{"formula": "α-cristobalite SiO2(101) surface with 2.4 OSi(CH3)3 and 2.4 OH groups per nm²", "case": "surface Si atom (bonded to O and 2 C, and to O of the adsorbate; 1.4 Å below the adsorbate-free surface's top heavy atom) beside reacted acetylacetone (enol) (turned into C6H11O2 (with CH3 from the slab, on Si)), surface coverage 0.61 nm⁻²", "xc": "PBEsol ΔSCF on r²SCAN+rVV10 geometries", "remark": "its lab check passed, but had no case like this; one of several forms of this termination; other products may be lower", "core-level Si 2p3/2 binding energy (from the vacuum level of the adsorbate-free surface, calibrated to one measured line) [eV]": 106.24, "core-level Si 2p3/2 binding-energy shift (relative to the substrate's own line) [eV]": -1.34}
{"formula": "clean (100) surface of silicon with p(2×2) ordering of buckled dimers", "case": "surface Si atom (bonded to 3 Si, and to Zr of the adsorbate; 0.2 Å below the adsorbate-free surface's top heavy atom; one of 2 alike) beside reacted ZrCl4 (split into Cl2Zr (on Si) and 2 × Cl (on Si)), surface coverage 0.85 nm⁻²", "xc": "PBEsol ΔSCF on r²SCAN+rVV10 geometries", "remark": "its lab check passed, but had no case like this; other products may be lower", "core-level Si 2p3/2 binding energy (from the vacuum level of the adsorbate-free surface, calibrated to one measured line) [eV]": 104.06, "core-level Si 2p3/2 binding-energy shift (relative to the substrate's own line) [eV]": -0.28}
{"formula": "pristine NiSi(010) in the Pnma setting with b as the smallest lattice parameter", "case": "Si atom (in SiH3; bonded to 3 H, and to 2 Ni and Si of the surface) of reacted SiH3Cl (split into SiH3 (on Ni and Si) and Cl (on Si)), surface coverage 0.89 nm⁻²", "xc": "r²SCAN ΔSCF on r²SCAN+rVV10 geometries", "remark": "its lab check passed, but had no case like this; the thin slab distorts; the surface is metastable, as it has a lower form; other products may be lower", "core-level Si 2p3/2 binding energy (from the Fermi level, calibrated to one measured line) [eV]": 100.11, "core-level Si 2p3/2 binding-energy shift (relative to the substrate's own line) [eV]": 0.54, "initial-state part of the Si 2p3/2 shift (relative to the substrate's own line) [eV]": 0.13, "final-state (screening) part of the Si 2p3/2 shift (relative to the substrate's own line) [eV]": 0.41}
{"formula": "bare (0001) β-Si3N4", "case": "surface Si atom (bonded to 3 N, and to Cl of the adsorbate; 0.4 Å below the adsorbate-free surface's top heavy atom; one of 3 alike) beside intact adsorbed BCl3, surface coverage 0.67 nm⁻²", "xc": "HSE06 ΔSCF on r²SCAN+rVV10 geometries", "remark": "its lab check passed, but had no case like this; the surface is metastable, as it has a lower form; at best metastable, as a reacted form is lower", "core-level Si 2p3/2 binding energy (from the vacuum level of the adsorbate-free surface, calibrated to one measured line) [eV]": 107.66, "core-level Si 2p3/2 binding-energy shift (relative to the substrate's own line) [eV]": 0.85}
{"formula": "bare CoSi2(111), ending in a Si-Co-Si trilayer", "case": "surface Si atom (bonded to 3 Co and 2 Si, and to N of the adsorbate; level with the adsorbate-free surface's top heavy atom; one of 2 alike) beside intact adsorbed SiH(NMe2)3, coverage 0.91 per nm²", "xc": "PBEsol ΔSCF on r²SCAN+rVV10 geometries", "remark": "its lab check passed, but had no case like this; at best metastable, as a reacted form is lower", "core-level Si 2p3/2 binding energy (from the Fermi level, calibrated to one measured line) [eV]": 99.58, "core-level Si 2p3/2 binding-energy shift (relative to the substrate's own line) [eV]": 0.01}